Simulation summary

formula & symmetry & case & theory & remark & result & measured \\
\hline
TlRb$_4$F$_5$ & No. 79 & neutral vacancy on the Tl sublattice, 40 atoms per supercell, pure elements as reference & GGA-PBEsol & - & formation energy E$_f$ 1.78 eV & - \\
(001) Mo$_2$Ta$_5$ surface & No. 12 & 21.5-Å-thick slab & r²SCAN+SOC & - & electronic DOS in a window of about ±0.2 eV centered on the Fermi energy 0.822 states/eV per atom & - \\
RhGe$_4$ & No. 152 & - & GGA-PBEsol & - & electronic DOS in a window of about ±0.4 eV centered on the Fermi energy 0.277 states/eV per atom & - \\
AuBaSbSe$_3$ & No. 11 & P on the Sb site, 1 out of 4 & r²SCAN & - & a 8.508 angstrom; b-axis length 4.102 angstrom; c 10.15 angstrom; average distance from the impurity site to the 5 nearest atoms 2.719 angstrom; change in average atomic volume -0.577 % & - \\
(110) MnTlCs$_2$Cl$_6$ surface & No. 225 & 14.9-Å-thick slab & GGA-PBEsol & - & specific surface energy 0.16 J m⁻² & - \\
PtSn2 & P21/c & (010) surface, 6.6 Å film & HISS & - & vacuum work function 4.36 eV & - \\
(010) monoclinic ScOF surface & No. 14 & 10.2-Å-thick slab & HSE & - & calculated band gap 3.51 eV & - \\
HfBiCuS$_4$ & No. 74 & neutral native S interstitial, supercell of 28 atoms & r²SCAN & - & maximum host-atom displacement 0.925 angstrom & - \\
ScBaTe$_3$ & No. 12 & - & TASK & - & calculated band gap 1.36 eV & - \\
(010) Sc$_4$CN surface & No. 12 & 4.9-Å-thick slab & HSE & - & vacuum work function 3.14 eV & - \\
Ti2CdC & P63/mmc & neutral O interstitial, 32-atom cell, from the pure elements & HSE & doubtful: it includes the strain energy of another functional's geometry & formation energy E$_f$ -3.32 eV & - \\
4H-AgI & P63mc & sheet, 2 layers & HISS & - & calculated band gap 3.29 eV & bulk AgI (phase not stated): band gap 2.9 eV (298 K, direct) \\